Task: estimate the optB86b-vdW result for Li2PbF6 (P-31m).
Answer: mean electron mass 0.88 electron masses